Task: estimate the r²SCAN with semicore states result for a Ga atom (bonded to 4 O at 1.84 to 1.92 Å) in reduced-density amorphous InGaZnO4 (ρ = 5.24 g cm⁻³) (quenched, defect-free, sample ID 6) (remark: such values missed their lab check; a learned potential made the glass).
Answer: gallium-71 quadrupolar coupling C_Q 16.1 MHz